DFT results

Crystal & Space group & System & Method & Remark & Result \\
\hline
hexagonal indium gallium sulfide InGaS3 & P6_1, hexagonal & Sn_In center, 1-in-6 replacement & DFT (PBEsol) & doubtful & net spin moment of the cell 0.246 μB; largest spin moment on one atom 0.051 μB \\
SrCuTaS4 & P21/m & Mg substituting for Cu, 1 in 4 & optB88-vdW & doubtful: it includes the strain energy of another functional's geometry & substitution energy -0.53 eV \\
4Hb-TaSe2 & - & - & r2SCAN+D3(BJ)+SOC & - & density of states within about 0.4 eV of the Fermi level 0.527 states/eV per atom \\
TaNbSi & - & (110) film, about 9 Å thick ({112} on the underlying tetragonal axes), with Hf for the outermost Ta & DFT (PBEsol) & - & work function 3.70 eV \\
monoclinic Ir-Cu-Al compound Ir3Cu4Al3 & P2/m, monoclinic & - & DFT (PBEsol) & without LO-TO splitting & top optical phonon 372 cm⁻¹ \\
Mn8Fe3NiAs4 & P-43m & - & r2SCAN meta-GGA & doubtful: it includes the strain energy of another functional's geometry & energy of mixing from Mn2FeAs and Mn2NiAs in the F-43m structure 18.49 meV/atom \\
(110) tetragonal vanadium tungsten nitride V3W3N4 surface & P4mm, tetragonal & 8.2 Å thick layer & PET-MAD-S 1.6 (machine-learned potential) & - & surface energy 1.93 J/m² \\
(010) monoclinic lithium aluminum gallium oxide Li3AlGa2O6 surface & Cm, monoclinic & 4.6 Å thick layer & HSE12 & - & calculated band gap 4.42 eV \\
orthorhombic Li2SiS3 & Imm2, orthorhombic & - & r2SCAN meta-GGA & - & median energy of the optical transitions 7.662 eV \\
NbPt6Sn & P4/mmm & neutral Pt vacancy (next to 4 Nb and 8 Pt), 32-atom cell & r2SCAN meta-GGA & - & density of states within about 0.4 eV of the Fermi level 0.520 states/eV per atom \\
tetragonal ordered HgSe0.2Te0.8 & I-4, tetragonal & - & Stillinger-Weber (force field) & - & shear modulus (Hill average) 15.11 GPa; Young's modulus (Hill average) 40.68 GPa; elastic constant C11 61.57 GPa; elastic constant C12 33.85 GPa; elastic constant C13 36.45 GPa; elastic constant C33 59.04 GPa \\
triclinic tin mercury sulfide SnHgS2 & P-1, triclinic & - & r2SCAN meta-GGA & - & lattice constant a 3.836 Å; lattice constant b 5.343 Å; lattice constant c 9.779 Å; density 6.581 g/cm³; mean distance to the nearest neighbour 2.551 Å; shortest distance between two atoms 2.439 Å \\